Calculated properties

(001) K2Mg3SiP4 surface in Ibam, No. 72 / r²SCAN / valence band maximum below the vacuum level: 2.50 eV
(100) Ge3Se4 surface in P2_12_12_1, No. 19 / r2SCAN+rVV10 / valence band maximum below the vacuum level: 5.50 eV
(100) C6H5N3 surface in Pna2_1, No. 33 / r²SCAN / valence band maximum below the vacuum level: 5.50 eV
(001) KAg3Te2 surface in C2/m, No. 12 / r2SCAN+rVV10 / valence band maximum below the vacuum level: 3.00 eV
chalcopyrite ZnGeP2 in I-42d, (110) surface / r²SCAN / valence band maximum below the vacuum level: 5.55 eV
(20-1) Tl2Cu2Hf3Se8 surface in C2/m, No. 12 / r²SCAN / valence band maximum below the vacuum level: 4.27 eV
(100) RbNbSBr4 surface in C2, No. 5 / r²SCAN / valence band maximum below the vacuum level: 7.09 eV
(001) ScSbS3 surface in Pnma, No. 62 / r²SCAN / valence band maximum below the vacuum level: 6.04 eV
MgAl2O4 in Cmcm, (130) surface / r²SCAN / valence band maximum below the vacuum level: 5.85 eV
(100) AgAsS surface in Pnma, No. 62 / r²SCAN / valence band maximum below the vacuum level: 4.74 eV
(0001) AlS surface in P6_3/mmc, No. 194 / r²SCAN / valence band maximum below the vacuum level: 6.24 eV
(0001) ScSb3Te6 surface in R-3m, No. 166 / r2SCAN+rVV10 / valence band maximum below the vacuum level: 5.35 eV
(0001) Sr5Ta4O15 surface in P-3m1, No. 164 / r²SCAN / valence band maximum below the vacuum level: 5.27 eV
ZnIn2TeS3 in P2/m, (001) surface / r2SCAN+rVV10 / valence band maximum below the vacuum level: 5.88 eV
wakefieldite-(Nd) (NdVO4), (100) face / r²SCAN (remark: 4f levels left out) / valence band maximum below the vacuum level: 7.39 eV
(11-1) m-ZrO2 surface / r²SCAN / valence band maximum below the vacuum level: 6.83 eV
(1-10) Ba8BiRh7F40 surface in P-1, No. 2 / r²SCAN / valence band maximum below the vacuum level: 2.96 eV
(010) Ca3VN3 surface in Cmcm, No. 63 / r²SCAN / valence band maximum below the vacuum level: 2.29 eV
(100) olivine-type MgAl2S4 surface / r2SCAN+rVV10 / valence band maximum below the vacuum level: 6.65 eV
(102) MgBeSe2 surface in I-42d, No. 122 / r2SCAN+rVV10 / valence band maximum below the vacuum level: 6.33 eV
(001) NbS2ICl surface in P-1, No. 2 / r2SCAN+rVV10 / valence band maximum below the vacuum level: 5.75 eV
Tl2MgTe2 in Ibam, (010) surface / r²SCAN / valence band maximum below the vacuum level: 5.02 eV
(102) AgMg2GaS4 surface in I-42m, No. 121 / r²SCAN / valence band maximum below the vacuum level: 5.86 eV
(100) ZrNbN3 surface in Pnma, No. 62 / r²SCAN / valence band maximum below the vacuum level: 5.61 eV
(10-1) K3Ca2TaO6 surface in C2/m, No. 12 / r²SCAN / valence band maximum below the vacuum level: 3.71 eV
BaTi4O9 in Pmmn, (001) surface / r2SCAN+rVV10 / valence band maximum below the vacuum level: 7.45 eV
(10-1) SrCaMgSi2O7 surface in P2_1, No. 4 / r²SCAN / valence band maximum below the vacuum level: 5.48 eV
(100) K3BiTe3 surface in P2_13, No. 198 / r²SCAN / valence band maximum below the vacuum level: 4.42 eV
Cd4ZnTe5 in I-4, (120) surface / r²SCAN / valence band maximum below the vacuum level: 5.50 eV
Zr3N4 in Pnma, (100) surface / r²SCAN / valence band maximum below the vacuum level: 5.69 eV
(10-10) wurtzite InAs surface / r2SCAN+rVV10 / valence band maximum below the vacuum level: 5.10 eV; vs expt.: InAs (F-43m): ionisation energy 5.31 eV (photothreshold)
iridarsenite (IrAs2), (100) face / r²SCAN / valence band maximum below the vacuum level: 5.29 eV